DFT results

hybrid DFT (HSE06) run on trigonal V₃SCl₇ (space group P3m1) finished: calculated direct gap Eg^dir = 2.26 eV
hybrid DFT (HSE06) run on triclinic Y₄Zr₃O₁₂ (space group P1) finished: calculated direct gap Eg^dir = 5.93 eV, density ρ = 5.45 g cm⁻³, energy relative to competing phases = 29 meV per atom